Relaxed structures from a DFT study of the Ga vacancy at the Ga core of the Lomer edge dislocation in GaP (F-43m)

They can include metastable forms and reference structures, such as a clean host or a free molecule. Learned potentials proposed many of the starting structures, and made any amorphous part.

The defect in the dipole's cell (Ga279P280, charge -3), relaxed in r2SCAN:
559
Lattice="19.1433 -19.3605 -1.9294 19.1434 19.3605 1.9258 0 0 15.4207" pbc="T T T"
Ga 9.015 -1.135 -0.071
Ga 11.4 -1.135 -0.071
Ga 19.173 -17.299 -0.002
P 21.191 -15.92 -0.003
P 17.383 -15.849 -0.001
Ga 19.654 -11.755 -0.001
Ga 23.485 -11.801 -0.002
Ga 15.894 -11.667 0
Ga 12.14 -11.518 -0.001
P 25.484 -10.461 -0.002
P 21.589 -10.374 -0.001
P 10.207 -10.264 0
P 14.064 -10.259 0.003
P 17.808 -10.331 0
Ga 8.433 -6.375 -0.016
Ga 11.981 -6.375 -0.017
Ga 15.801 -6.286 0.016
Ga 19.552 -6.203 0.004
Ga 23.438 -6.196 0
Ga 27.383 -6.141 -0.003
Ga 31.319 -6.142 -0.003
P 6.553 -5.022 0.006
P 13.861 -5.023 0.006
P 17.598 -4.828 0.005
P 21.438 -4.821 0
P 25.349 -4.774 0
P 33.352 -4.773 -0.002
P 29.351 -4.7 -0.004
Ga 5.367 -0.792 0.003
Ga 15.048 -0.792 0.002
Ga 1.497 -0.71 0.002
Ga 18.918 -0.711 0
Ga 22.823 -0.669 0
Ga 35.879 -0.667 -0.002
Ga 26.758 -0.589 -0.001
Ga 31.941 -0.589 0
P 10.207 -4.978 0.174
P 18.806 -18.654 1.921
Ga 21.395 -14.55 1.925
Ga 17.595 -14.494 1.926
P 23.402 -13.198 1.925
P 19.551 -13.123 1.926
P 15.833 -12.997 1.925
Ga 10.207 -8.96 1.927
Ga 14.022 -8.951 1.926
Ga 17.797 -8.986 1.926
Ga 21.586 -8.981 1.926
Ga 25.476 -9.027 1.925
Ga 29.351 -9.033 1.925
P 8.299 -7.674 1.927
P 12.115 -7.674 1.926
P 15.915 -7.622 1.926
P 19.666 -7.581 1.926
P 23.521 -7.605 1.925
P 27.407 -7.579 1.925
Ga 6.996 -3.748 1.927
Ga 13.418 -3.748 1.926
Ga 17.279 -3.472 1.926
Ga 21.212 -3.442 1.925
Ga 25.206 -3.367 1.926
Ga 33.495 -3.366 1.924
Ga 29.35 -3.247 1.925
P 9.033 -2.453 1.926
P 11.382 -2.453 1.927
P 5.223 -2.17 1.927
P 15.191 -2.171 1.926
P 19.153 -2.076 1.925
P 23.093 -2.04 1.927
P 35.608 -2.039 1.923
P 27.135 -1.93 1.925
P 31.565 -1.93 1.925
Ga 7.866 1.845 1.927
Ga 12.549 1.845 1.926
Ga 3.895 2.015 1.928
Ga 16.52 2.015 1.926
Ga 20.385 2.061 1.926
Ga 24.147 2.123 1.925
Ga 34.553 2.123 1.925
Ga 27.698 2.549 1.926
Ga 31 2.549 1.923
P 10.208 2.993 1.927
P 5.994 3.339 1.927
P 14.421 3.339 1.926
P 18.368 3.44 1.927
P 22.173 3.512 1.926
P 25.754 3.757 1.926
P 32.945 3.756 1.924
P 29.35 4.099 1.925
Ga 8.267 7.42 1.927
Ga 12.149 7.42 1.927
Ga 16.073 7.559 1.927
Ga 19.903 7.606 1.926
Ga 23.662 7.694 1.928
Ga 27.417 7.842 1.925
P 10.207 8.88 1.927
P 14.075 8.9 1.928
P 17.968 8.987 1.927
P 21.749 9.031 1.927
P 25.493 9.102 1.93
Ga 23.757 13.075 1.943
Ga 16.12 13.165 1.929
Ga 20.005 13.158 1.932
P 18.12 14.541 1.929
P 21.959 14.533 1.932
P 10.208 -4.979 3.679
Ga 19.173 -17.302 3.85
P 21.193 -15.925 3.848
P 14.064 -10.259 3.849
Ga 15.801 -6.286 3.837
Ga 19.552 -6.203 3.847
P 6.553 -5.022 3.848
P 13.862 -5.023 3.847
P 17.599 -4.828 3.847
P 33.352 -4.773 3.85
Ga 15.048 -0.793 3.85
Ga 35.879 -0.667 3.85
P 3.548 0.654 3.846
P 16.866 0.654 3.844
P 30.469 1.272 3.85
P 17.385 -15.85 3.851
Ga 19.654 -11.756 3.853
Ga 23.484 -11.801 3.852
Ga 15.894 -11.668 3.851
Ga 12.14 -11.519 3.854
P 25.483 -10.461 3.851
P 21.589 -10.374 3.852
P 10.207 -10.264 3.853
P 17.808 -10.331 3.852
Ga 8.434 -6.375 3.87
Ga 11.982 -6.375 3.87
Ga 23.438 -6.196 3.85
Ga 27.383 -6.142 3.853
Ga 31.319 -6.142 3.853
P 21.438 -4.821 3.85
P 25.349 -4.774 3.852
P 29.351 -4.7 3.854
Ga 9.015 -1.135 3.923
Ga 11.4 -1.136 3.924
Ga 5.367 -0.792 3.851
Ga 1.497 -0.711 3.853
Ga 18.918 -0.711 3.851
Ga 22.823 -0.668 3.852
Ga 26.758 -0.589 3.85
Ga 31.941 -0.589 3.85
P 7.426 0.532 3.852
P 12.989 0.531 3.851
P 20.753 0.706 3.85
P 24.633 0.8 3.852
P 34.068 0.799 3.851
P 28.23 1.272 3.853
Ga 10.208 4.458 3.856
Ga 6.151 4.721 3.856
Ga 14.264 4.721 3.855
Ga 18.163 4.81 3.854
Ga 21.961 4.868 3.852
Ga 25.659 5.079 3.853
Ga 33.041 5.079 3.851
Ga 29.35 5.345 3.852
P 8.247 5.974 3.855
P 12.168 5.974 3.855
P 16.156 6.162 3.855
P 20.006 6.239 3.853
P 23.724 6.365 3.853
P 27.419 6.557 3.853
P 31.281 6.557 3.852
Ga 14.083 10.333 3.855
Ga 17.971 10.38 3.853
Ga 21.76 10.376 3.853
Ga 25.536 10.409 3.853
P 23.643 11.74 3.853
P 12.152 11.781 3.855
P 16.036 11.756 3.854
P 19.891 11.78 3.853
Ga 18.347 15.919 3.854
Ga 22.278 15.888 3.853
P 20.405 17.285 3.854
Ga 10.207 -3.944 5.713
P 18.792 -18.647 5.779
Ga 21.396 -14.553 5.777
Ga 17.596 -14.495 5.779
P 23.402 -13.199 5.778
P 19.552 -13.125 5.779
P 15.834 -12.997 5.778
Ga 10.207 -8.986 5.793
Ga 14.041 -8.964 5.777
Ga 17.797 -8.982 5.774
Ga 21.587 -8.981 5.778
Ga 25.476 -9.028 5.779
Ga 29.351 -9.033 5.779
P 8.296 -7.705 5.778
P 12.119 -7.706 5.778
P 15.916 -7.612 5.769
P 19.668 -7.579 5.775
P 23.523 -7.605 5.778
P 27.406 -7.58 5.78
Ga 6.603 -3.719 5.776
Ga 13.812 -3.719 5.775
Ga 17.442 -3.476 5.78
Ga 21.276 -3.445 5.78
Ga 25.231 -3.37 5.78
Ga 33.47 -3.369 5.778
Ga 29.35 -3.251 5.778
P 8.472 -2.436 5.796
P 11.943 -2.437 5.796
P 4.941 -2.127 5.78
P 15.473 -2.127 5.779
P 19.268 -2.063 5.779
P 23.14 -2.036 5.78
P 35.562 -2.035 5.777
P 27.156 -1.931 5.778
P 31.545 -1.931 5.778
Ga 7.869 1.837 5.787
Ga 12.546 1.837 5.787
Ga 3.898 2.007 5.778
Ga 16.517 2.007 5.776
Ga 20.385 2.057 5.778
Ga 24.146 2.123 5.779
Ga 34.554 2.122 5.778
Ga 27.697 2.548 5.78
Ga 31.002 2.548 5.777
P 10.208 2.991 5.783
P 5.995 3.334 5.782
P 14.419 3.334 5.781
P 18.365 3.435 5.778
P 22.172 3.511 5.779
P 25.753 3.756 5.779
P 32.946 3.756 5.778
P 29.35 4.098 5.779
Ga 8.266 7.42 5.782
Ga 12.149 7.42 5.782
Ga 16.074 7.559 5.781
Ga 19.904 7.606 5.78
Ga 23.663 7.693 5.779
Ga 27.417 7.842 5.78
P 10.208 8.88 5.782
P 14.075 8.9 5.782
P 17.969 8.987 5.78
P 21.75 9.031 5.779
P 25.493 9.101 5.776
Ga 23.757 13.074 5.764
Ga 16.12 13.165 5.779
Ga 20.006 13.158 5.775
P 18.12 14.541 5.779
P 21.96 14.532 5.774
Ga 19.168 -17.299 7.708
P 21.185 -15.917 7.708
P 17.38 -15.848 7.708
Ga 19.656 -11.757 7.706
Ga 23.485 -11.802 7.707
Ga 15.901 -11.673 7.707
Ga 12.146 -11.526 7.711
P 25.483 -10.461 7.707
P 21.591 -10.374 7.706
P 10.207 -10.279 7.717
P 14.07 -10.265 7.706
P 17.81 -10.33 7.703
Ga 8.315 -6.421 7.706
Ga 12.1 -6.421 7.705
Ga 15.855 -6.31 7.707
Ga 19.582 -6.213 7.707
Ga 23.452 -6.2 7.707
Ga 27.387 -6.142 7.706
Ga 31.315 -6.143 7.706
P 10.207 -5.143 7.705
P 6.474 -5.027 7.707
P 13.941 -5.028 7.706
P 17.643 -4.838 7.707
P 21.462 -4.825 7.707
P 25.36 -4.774 7.708
P 33.341 -4.774 7.706
P 29.351 -4.697 7.705
Ga 8.999 -1.193 7.712
Ga 11.416 -1.194 7.712
Ga 5.335 -0.791 7.709
Ga 15.08 -0.791 7.708
Ga 1.474 -0.711 7.71
Ga 18.941 -0.711 7.708
Ga 22.836 -0.669 7.708
Ga 35.866 -0.668 7.705
Ga 26.768 -0.59 7.707
Ga 31.931 -0.59 7.707
P 7.434 0.519 7.711
P 12.981 0.519 7.71
P 3.529 0.667 7.711
P 16.886 0.667 7.708
P 20.767 0.713 7.708
P 24.642 0.801 7.706
P 34.059 0.8 7.706
P 28.231 1.275 7.709
P 30.468 1.275 7.706
Ga 10.208 4.457 7.711
Ga 6.15 4.719 7.71
Ga 14.265 4.719 7.708
Ga 18.163 4.807 7.706
Ga 21.961 4.866 7.706
Ga 25.657 5.078 7.707
Ga 33.042 5.077 7.706
Ga 29.35 5.344 7.707
P 8.246 5.973 7.71
P 12.169 5.973 7.709
P 16.156 6.161 7.708
P 20.005 6.237 7.706
P 23.723 6.364 7.706
P 27.418 6.556 7.707
P 31.282 6.556 7.706
Ga 14.083 10.332 7.709
Ga 17.971 10.38 7.706
Ga 21.76 10.379 7.702
Ga 25.517 10.397 7.704
P 23.642 11.749 7.696
P 12.152 11.78 7.709
P 16.035 11.756 7.707
P 19.889 11.782 7.703
Ga 18.282 15.916 7.709
Ga 22.116 15.885 7.708
P 20.29 17.298 7.707
P 18.792 -18.647 9.636
Ga 21.394 -14.551 9.638
Ga 17.597 -14.495 9.638
P 23.401 -13.198 9.636
P 19.551 -13.121 9.638
P 15.835 -12.998 9.637
Ga 10.207 -8.977 9.637
Ga 14.057 -8.974 9.636
Ga 17.813 -8.994 9.636
Ga 21.595 -8.985 9.636
Ga 25.48 -9.028 9.635
P 8.279 -7.707 9.637
P 12.135 -7.707 9.636
P 15.936 -7.626 9.636
P 19.68 -7.585 9.636
P 23.529 -7.607 9.635
P 27.409 -7.578 9.635
Ga 10.207 -3.883 9.637
Ga 6.587 -3.723 9.637
Ga 13.828 -3.724 9.637
Ga 17.456 -3.48 9.636
Ga 21.285 -3.447 9.636
Ga 25.235 -3.37 9.636
Ga 33.466 -3.369 9.634
Ga 29.35 -3.251 9.635
P 8.452 -2.425 9.637
P 11.963 -2.425 9.637
P 4.93 -2.129 9.638
P 15.485 -2.129 9.636
P 19.278 -2.063 9.636
P 23.145 -2.036 9.637
P 35.556 -2.035 9.634
P 27.158 -1.93 9.635
P 31.542 -1.93 9.635
Ga 7.86 1.836 9.637
Ga 12.556 1.836 9.637
Ga 3.888 2.016 9.638
Ga 16.527 2.016 9.636
Ga 20.391 2.061 9.636
Ga 24.15 2.121 9.635
Ga 34.55 2.121 9.635
Ga 27.698 2.549 9.637
Ga 31.001 2.549 9.634
P 10.207 2.991 9.637
P 5.99 3.337 9.638
P 14.425 3.337 9.637
P 18.373 3.443 9.637
P 22.177 3.513 9.636
P 25.754 3.757 9.635
P 32.945 3.756 9.634
P 29.35 4.099 9.635
Ga 8.266 7.419 9.636
Ga 12.149 7.419 9.636
Ga 16.073 7.558 9.636
Ga 19.901 7.605 9.633
Ga 23.656 7.688 9.635
Ga 27.411 7.834 9.638
P 10.208 8.88 9.636
P 14.075 8.899 9.637
P 17.967 8.988 9.634
P 21.747 9.032 9.631
P 25.487 9.096 9.632
Ga 19.976 13.148 9.635
Ga 23.703 13.051 9.634
Ga 16.106 13.161 9.636
P 18.096 14.537 9.636
P 21.915 14.523 9.635
Ga 19.173 -17.302 11.566
P 21.193 -15.924 11.567
P 17.386 -15.849 11.566
Ga 19.655 -11.754 11.567
Ga 23.485 -11.8 11.564
Ga 15.9 -11.671 11.565
Ga 12.146 -11.525 11.562
P 25.484 -10.46 11.563
P 21.59 -10.372 11.566
P 10.207 -10.278 11.557
P 14.069 -10.263 11.567
P 17.809 -10.328 11.569
Ga 8.315 -6.421 11.569
Ga 12.1 -6.421 11.568
Ga 15.855 -6.31 11.566
Ga 19.582 -6.213 11.564
Ga 23.452 -6.2 11.564
Ga 27.387 -6.142 11.564
Ga 31.315 -6.143 11.564
P 10.207 -5.143 11.568
P 6.474 -5.027 11.567
P 13.941 -5.028 11.567
P 17.643 -4.838 11.565
P 21.462 -4.825 11.564
P 25.36 -4.775 11.564
P 33.341 -4.774 11.562
P 29.351 -4.697 11.565
Ga 8.999 -1.193 11.562
Ga 11.416 -1.194 11.562
Ga 5.335 -0.791 11.566
Ga 15.08 -0.791 11.565
Ga 1.474 -0.711 11.566
Ga 18.941 -0.711 11.564
Ga 22.836 -0.669 11.565
Ga 35.866 -0.668 11.562
Ga 26.768 -0.59 11.563
Ga 31.931 -0.59 11.563
P 7.434 0.519 11.564
P 12.981 0.519 11.563
P 3.529 0.667 11.566
P 16.886 0.667 11.564
P 20.767 0.713 11.565
P 24.642 0.801 11.564
P 34.059 0.801 11.564
P 28.231 1.275 11.565
P 30.468 1.274 11.561
Ga 10.208 4.457 11.563
Ga 6.149 4.72 11.565
Ga 14.266 4.72 11.564
Ga 18.164 4.809 11.567
Ga 21.959 4.866 11.564
Ga 25.654 5.074 11.564
Ga 33.045 5.074 11.563
Ga 29.35 5.343 11.564
P 8.246 5.974 11.565
P 12.169 5.974 11.564
P 16.157 6.162 11.566
P 20.006 6.241 11.565
P 23.721 6.364 11.564
P 27.415 6.551 11.564
P 31.285 6.551 11.563
Ga 10.208 10.327 11.564
Ga 14.079 10.332 11.565
Ga 17.962 10.376 11.563
Ga 21.744 10.367 11.563
Ga 25.501 10.387 11.563
P 23.621 11.735 11.563
P 12.149 11.781 11.565
P 16.029 11.754 11.564
P 19.877 11.776 11.564
Ga 18.274 15.914 11.564
Ga 22.102 15.881 11.564
P 20.281 17.298 11.564
P 18.806 -18.653 13.495
Ga 17.596 -14.493 13.493
Ga 21.395 -14.55 13.491
P 23.403 -13.198 13.491
P 19.552 -13.122 13.493
P 15.834 -12.996 13.494
Ga 10.207 -8.986 13.481
Ga 14.041 -8.964 13.496
Ga 17.797 -8.981 13.498
Ga 21.587 -8.98 13.495
Ga 25.476 -9.028 13.491
Ga 29.351 -9.033 13.491
P 8.296 -7.705 13.496
P 12.118 -7.705 13.496
P 15.916 -7.611 13.504
P 19.668 -7.578 13.497
P 23.523 -7.605 13.493
P 27.406 -7.58 13.491
Ga 6.603 -3.719 13.498
Ga 13.812 -3.72 13.498
Ga 17.442 -3.476 13.492
Ga 21.276 -3.445 13.491
Ga 25.231 -3.37 13.492
Ga 33.47 -3.369 13.49
Ga 29.35 -3.251 13.493
P 8.472 -2.436 13.477
P 11.943 -2.437 13.478
P 4.941 -2.127 13.495
P 15.473 -2.127 13.494
P 19.268 -2.063 13.493
P 23.14 -2.036 13.493
P 35.562 -2.035 13.491
P 27.156 -1.931 13.492
P 31.544 -1.931 13.492
Ga 7.869 1.838 13.487
Ga 12.546 1.838 13.487
Ga 3.897 2.008 13.498
Ga 16.518 2.008 13.495
Ga 20.385 2.058 13.495
Ga 24.144 2.122 13.492
Ga 34.555 2.122 13.492
Ga 27.697 2.548 13.494
Ga 31.002 2.547 13.491
P 10.207 2.992 13.491
P 5.995 3.335 13.493
P 14.419 3.334 13.492
P 18.365 3.436 13.496
P 22.171 3.512 13.493
P 25.752 3.755 13.493
P 32.947 3.755 13.492
P 29.35 4.097 13.491
Ga 8.267 7.42 13.492
Ga 12.149 7.42 13.492
Ga 16.073 7.559 13.493
Ga 19.903 7.607 13.494
Ga 23.657 7.69 13.493
Ga 27.411 7.835 13.489
P 10.207 8.88 13.492
P 14.075 8.9 13.493
P 17.967 8.989 13.494
P 21.748 9.034 13.497
P 25.488 9.097 13.494
Ga 19.976 13.148 13.492
Ga 23.703 13.051 13.493
Ga 16.106 13.161 13.492
P 18.096 14.537 13.493
P 21.915 14.523 13.493
Ga 10.207 -3.944 13.56
P 7.426 0.532 15.423
P 12.989 0.532 15.422
P 3.548 0.655 15.43
P 16.866 0.655 15.427
P 20.753 0.706 15.423
P 24.633 0.799 15.419
P 34.069 0.799 15.419
P 28.23 1.272 15.421
P 30.469 1.271 15.418
Ga 10.208 4.458 15.418
Ga 6.151 4.721 15.419
Ga 14.264 4.721 15.418
Ga 18.163 4.81 15.421
Ga 21.961 4.868 15.42
Ga 25.657 5.079 15.419
Ga 33.042 5.078 15.418
Ga 29.35 5.345 15.418
P 8.247 5.974 15.42
P 12.168 5.974 15.419
P 16.155 6.162 15.42
P 20.006 6.239 15.42
P 23.723 6.365 15.421
P 27.418 6.557 15.419
P 31.282 6.557 15.418
Ga 14.083 10.332 15.421
Ga 17.971 10.381 15.422
Ga 21.76 10.38 15.426
Ga 25.517 10.397 15.423
P 23.642 11.75 15.431
P 12.152 11.78 15.42
P 16.035 11.757 15.422
P 19.889 11.783 15.425
Ga 18.282 15.916 15.42
Ga 22.116 15.885 15.42
P 20.29 17.298 15.421
